Computed values

HSE06 run on Mg2ScPd2 (C2/m) finished: formation energy per atom = -0.7 eV atom⁻¹
mBEEF run on NiCu3In2 (P-3m1) finished: formation energy per atom = 0.0 eV atom⁻¹
HSE06 run on MoWC2 (P-1) finished: formation energy per atom = 0.3 eV atom⁻¹
BEEF-vdW run on HfTa3Pd2Si4 (Cm) finished: formation energy per atom = -0.6 eV atom⁻¹
HSE06 run on Sc2Co3Ir (R-3m) finished: formation energy per atom = -0.1 eV atom⁻¹
HSE06 run on NiPd (R-3m) (remark: doubtful) finished: formation energy per atom = -0.1 eV atom⁻¹
PBEsol+D3(BJ) run on LaCu2Al (R-3m) finished: formation energy per atom = -0.3 eV atom⁻¹
AM05 run on MoPdSe4 (P21/c) (remark: doubtful: it includes the strain energy of another functional's geometry) finished: formation energy per atom = -0.3 eV atom⁻¹
PET-MAD-S 1.6 (machine-learned potential) run on Na4BaP2 (R-3m) finished: formation energy per atom = -0.7 eV atom⁻¹
r²SCAN run on In2Ga2P3Sb (R3m) finished: formation energy per atom = -0.3 eV atom⁻¹
LDA run on YCuIn (C2/m) (remark: doubtful: it includes the strain energy of another functional's geometry) finished: formation energy per atom = -0.4 eV atom⁻¹
PBEsol+D3(BJ) run on BeZnGe2As4 (I-4) finished: formation energy per atom = -0.1 eV atom⁻¹
RPA@r2SCAN run on infinite-layer CaCuO2 (remark: doubtful: it includes the strain energy of another functional's geometry) finished: formation energy per atom = -1.9 eV atom⁻¹
HSE06+D3(BJ) run on TaMoCSe2 (P3m1) finished: formation energy per atom = -0.6 eV atom⁻¹
r2SCAN+SOC run on YLa (P-3m1) finished: formation energy per atom = 0.0 eV atom⁻¹
RPA@r2SCAN run on V2NiSi (P4/mmm) finished: formation energy per atom = -0.4 eV atom⁻¹
PBEsol run on Ba2CuAu (P63/mmc) finished: formation energy per atom = -0.4 eV atom⁻¹
optB86b-vdW run on AlB3N4 (P-4m2) finished: formation energy per atom = -1.2 eV atom⁻¹
SevenNet-l3i5 (machine-learned potential) run on Zr4Cu3PdAl4 (P2/m) finished: formation energy per atom = -0.5 eV atom⁻¹
PBEsol run on SrN3I (P21/m) finished: formation energy per atom = -0.7 eV atom⁻¹
r²SCAN run on LiNbIrIn (F-43m) finished: formation energy per atom = -0.5 eV atom⁻¹
LDA run on ZnHfN2 (P3m1) finished: formation energy per atom = -1.3 eV atom⁻¹
vdW-DF2 run on Nb2S5 (C2/c) (remark: doubtful: it includes the strain energy of another functional's geometry) finished: formation energy per atom = -1.1 eV atom⁻¹
LDA run on AgAuAl2O4 (P-6m2) finished: formation energy per atom = -2.3 eV atom⁻¹